formula	system	method	quadrupole coupling eQVzz/h of ²⁷Al [MHz]	net spin on the atom (in its Voronoi cell) [electrons]
wurtzite AlN	Fe_Al, charge +1, spin 2, about C3v symmetry, nucleus: Al with 4 N at 1.88 to 1.94 Å, 3.06 Å from the atom with the most spin, mean of 3 alike	DD-PBE0 on HSE06 geometries	6.16	0.004